[PBEsol] Hg2GeTe4 (I-4), Al_{Hg} defect (site 2 of 2), 1 out of 10 (remark: doubtful): substitution energy = -0.5 eV
[HSE06] C40 WSi2, Mg_{W} defect, 1 out of 9 (remark: doubtful: it includes the strain energy of another functional's geometry): substitution energy = 2.7 eV
[PBEsol] TiAuAl (F-43m), Hg_{Al} defect, 1 out of 8: substitution energy = 1.4 eV
[PBEsol] NaPd3Ge2 (Imma), Co substituting for Pd (site 2 of 2), 1 in 18: substitution energy = 1.1 eV
[MS1] Ta5B2Si (Fmmm), Sn_{Si} defect, 1 out of 4 (remark: doubtful: it includes the strain energy of another functional's geometry): substitution energy = 2.1 eV
[HSE06] Ni5Si2 (P2/m), Pt_{Ni} defect (11-fold site), 1 out of 20: substitution energy = -0.4 eV
[PBEsol] MnCoGe (P63/mmc), W substituting for Ge, 1 in 12: substitution energy = 1.5 eV
[SCAN] GaBP2 (P-4m2), Bi substituting for P, 1 in 16 (remark: doubtful: it includes the strain energy of another functional's geometry): substitution energy = 2.5 eV